First-principles data

At the rev-vdW-DF2 level, the band of the O-H stretch of OH bonded to Mo (one mode per cell) at the reacting site after the step O-MoCl3(OH)* + H2O → O-MoCl2(OH)2* + HCl (earlier: MoCl5 binds at O-H and loses Cl as HCl, then H2O replaces the grafted group's Cl with OH, releasing HCl) on α-cristobalite SiO2(101) with 4.9 single silanols per nm² (1.6 nm² cell) (remark: such values missed their lab check in r2SCAN+rVV10; the product may have lower forms) shows a harmonic vibrational frequency of 3565 1/cm.